Formula; Case; Method; Remark; Result
clean TiN(100); "MoCl5 adsorbed on a full inhibitor layer of pentanenitrile (bound by BuCN → C5H8N* + ½ H2; 2.8 per nm²), less one molecule per cell,, 1.78 nm² surface unit cell, gas-phase pressure of 10 Pa"; transition-state theory on r2SCAN+rVV10; "not checked against measurements; its electronic state is in doubt; with estimated vibrations"; lg θ_eq for molecular adsorption at 400 °C, with no reactions considered 0.0
W(110), with half a layer of O in threefold hollows (2×1); "HfCl4 adsorbed on a full inhibitor layer of (dimethylamino)trimethylsilane (bound by SiMe3(NMe2) → SiC3H9* + C2H6N*; 1.2 per nm²), less one molecule per cell,, 1.70 nm² cell, gas at 10 Pa"; transition-state theory on optB88-vdW//r2SCAN+rVV10; "not checked against measurements; with estimated vibrations"; lg θ_eq for molecular adsorption at 250 °C, with no reactions considered 0.0
clean (0001) facet of Ru; "bis(hexafluoroacetylacetonato)copper adsorbed on a full inhibitor layer of (dimethylamino)trimethylsilane (bound by SiMe3(NMe2) → SiC5H14N* + ½ H2; 1.9 per nm²), 1.57 nm² surface unit cell, gas-phase pressure of 10 Pa"; transition-state theory on rev-vdW-DF2//r2SCAN+rVV10; "not checked against measurements; the adsorbed precursor is ionized, so this holds only at about one per cell; with estimated vibrations"; lg θ_eq for molecular adsorption at 250 °C, with no reactions considered -4.2
surface-hydroxylated (-111)-oriented monoclinic HfO2 carrying 2.3 terminally bound and 2.3 bridged OH per nm²; "HfCl4 adsorbed on a full inhibitor layer of aniline (bound by aniline + OH* → C6H6N* + H2O; 4.6 per nm²), less one molecule per cell,, 1.31 nm² surface unit cell, gas-phase pressure of 10 Pa"; transition-state theory on optB88-vdW//r2SCAN+rVV10; "not checked against measurements; with estimated vibrations"; lg θ_eq for molecular adsorption at 250 °C, with no reactions considered -7.9
methylated amorphous SiO2 (a model of SiOCH), with 2.8 Si-CH3 and 1.4 OH per nm²; "dimethylamine adsorbed on a full inhibitor layer of (dimethylamino)trimethylsilane (bound by SiMe3(NMe2) + H* → SiC3H9* + C2H7N; 0.7 per nm²), 1.45 nm² cell, gas at 10 Pa"; transition-state theory on optB88-vdW//r2SCAN+rVV10; "r2SCAN+rVV10 missed its lab check on layers' densities and losses; one patch of a glass that a learned potential made; the slab may have a lower form"; lg θ_eq for molecular adsorption at 250 °C, with no reactions considered -7.5
clean (111) facet of Cu; "(1-ethyl-1,4-cyclohexadiene)(ethylbenzene)ruthenium adsorbed on a full inhibitor layer of acetylacetone (enol) (bound by Hacac → C5H7O2* + ½ H2; 2.7 per nm²), less one molecule per cell,, 1.48 nm² surface unit cell, gas-phase pressure of 10 Pa"; transition-state theory on optB88-vdW//r2SCAN+rVV10; "not checked against measurements; the inhibitors move aside, over an unknown barrier; with estimated vibrations"; lg θ_eq for molecular adsorption at 250 °C, with no reactions considered -2.8
amorphous MoO3 with 4.1 OH per nm² (a model of molybdenum's native oxide); "bis(ethylcyclopentadienyl)ruthenium adsorbed on a full inhibitor layer of (dimethylamino)trimethylsilane (bound by SiMe3(NMe2) + H* → SiC3H9* + C2H7N; 2.7 per nm²), less one molecule per cell,, 1.46 nm² cell, gas at 10 Pa"; transition-state theory on rev-vdW-DF2//r2SCAN+rVV10; "not checked against measurements; one patch of a glass that a learned potential made; with estimated vibrations"; lg θ_eq for molecular adsorption at 250 °C, with no reactions considered -4.9
(2×1) oxygen-covered Mo(110) surface (½ ML in threefold sites); bis(ethylcyclopentadienyl)ruthenium adsorbed, 1.12 nm² surface unit cell, gas-phase pressure of 10 Pa; transition-state theory on r2SCAN+rVV10; not checked against measurements; lg θ_eq for molecular adsorption at 250 °C, with no reactions considered -3.2
amorphous Si3N4 with F and NH surface densities of 4.3 and 4.3 nm⁻², respectively; tetrakis(tert-butoxo)hafnium adsorbed, 1.16 nm² surface unit cell, gas-phase pressure of 10 Pa; transition-state theory on ωB97M-V//r2SCAN+rVV10; "not checked against measurements; crowded by its periodic images; one patch of a glass that a learned potential made; the slab has a lower form"; lg θ_eq for molecular adsorption at 250 °C, with no reactions considered -4.1